DFT results

tetragonal barium titanium ruthenium oxide (Ba$_{2}$TiRuO$_{6}$) (I4/mmm, tetragonal), neutral missing Ba atom, cell size N$_{atoms}$ = 30 by r2SCAN → mean outward shift of the defect site's first shell of neighbours 0.022 Å, largest shift of a host atom 0.156 Å
monoclinic Cu$_{2}$Ge$_{3}$O$_{8}$ (C2/m, monoclinic) by PBEsol (remark: not the ground state) → magnetic moment 0.15 μB per atom